According to PBE0-D3(BJ)/SMD//B3LYP-D4, the OH⁻-driven aqueous cleavage of the Si-N bond in the Si-rich SiN_x model cluster Si(SiH₃)₃-NHSiH₃ (with 3 extra explicit water molecules and 1 M etchant, via an associative route) (remark: this method missed its lab check) has a reactant-complex free energy at 25 °C, referenced to the free reactants of 27.0 kJ/mol, a G(TS1) − G(separated reactants) for Si–O formation at 25 °C of 45.0 kJ/mol, a ΔG(separated reactants → intermediate adduct) at 25 °C of 23.6 kJ/mol, a Gibbs free energy of TS2 (Si–N bond cleavage with H transfer) relative to the separated reactants at 25 °C of 65.3 kJ/mol and a Gibbs energy ΔG of the post-reactive complex relative to the reactants at infinite separation (25 °C) of -23.8 kJ/mol.

According to DLPNO-CCSD(T)/CBS//B3LYP-D4 plus ωB97M-V/SMD solvation, aqueous OH⁻ cleavage of the Si-As bond of the SiF₃-AsH₂ cluster, a model of arsenic-doped silicon (with 3 extra explicit water molecules and 1 M etchant, via an associative route) (remark: this method missed its lab check) has a reactant-complex free energy at 25 °C, referenced to the free reactants of 36.7 kJ/mol, a ΔG of the first intermediate (adduct) vs. separated reactants at 25 °C of -61.8 kJ/mol, a ΔG_TS2 relative to the free reactants (Si-As breaking, T = 25 °C) of -21.5 kJ/mol, a ΔG of the second intermediate vs. separated reactants (bond broken, new group bound to the center, 25 °C) of -35.5 kJ/mol, a ΔG(isolated reactants → IM3) at 25 °C (bond broken and new group on the center in IM3) of -19.8 kJ/mol and a Gibbs energy ΔG of the post-reactive complex relative to the reactants at infinite separation (25 °C) of -144.5 kJ/mol.

At the HSE06 hybrid DFT level, B on Si's site next to C on Si's site in beta-Si3N4 [P63/m] (net spin 0 μB at charge -1 and 1 μB at charge -2) (remark: the pair isn't bound at some charges) shows a (-/2-) level relative to the valence band maximum of 4.40 eV and a (-/2-) level's depth below the conduction band minimum of 1.37 eV.

According to RPBE on r2SCAN geometries, Ti-site Ir in amorphous TiSi (averaged over sites) (remark: not checked against measurements; a learned potential made the glass; some hops differ from the host atom's; sites were chosen for an easy hop of the host's atom) has an Eb(solute–V_Ti), neighbouring pair, positive for attraction of -0.38 eV and a vacancy-hop activation energy relative to Ti self-diffusion (migration barrier difference minus binding energy) of 0.17 eV.